{"formula": "Co2Pt2Ni", "sg": "Imm2", "case": "-0.75% biaxial strain in the (001) plane", "xc": "r2SCAN", "density of states within about 0.2 eV of the Fermi level [states/eV per atom]": 0.911, "spin polarisation near the Fermi level [%]": -68.20, "largest spin moment on one atom [μB]": 2.024}